First-principles data

* Si dangling bond back-bonded to three O atoms near the Si(001)/SiO2 interface, model 3, 3.6 Å into the amorphous SiO2 from interface 2, total charge 0, reaction: Si-H + NH3 → Si-NH2 + H2: r2SCAN+rVV10 (remark: one path at one site in one model; not checked against measurements) saddle-point energy measured from the neutral passivated site and a gas-phase NH3 molecule at infinite separation 1.15 eV